DFT results

With DFT-r2SCAN, we obtain for YB12 (331) (Fm-3m) a surface energy of 2.80 J/m².

Calculations on Au2InSb (110) (Pm) with DFT-r2SCAN yield a surface energy of 0.43 J/m².

Calculations on the (001) surface of PbTa2O6 (C2/c) with DFT-r2SCAN yield a surface energy of 0.80 J/m².

Calculations on Si7As5 (001) (P2/m) with DFT-r2SCAN yield a surface energy of 0.28 J/m².